| formula | system | theory | remark | quadrupole coupling C_Q of ¹¹⁵In [MHz] |
|---|---|---|---|---|
| amorphous InGaZnO4 of low density (5.24 g/cm³) | In atom (bonded to 6 O at 2.09 to 2.33 Å), defect-free, quenched sample 5 | HSE06 on r2SCAN geometries | such values missed their lab check, which had only other elements; a learned potential made the glass | -248 |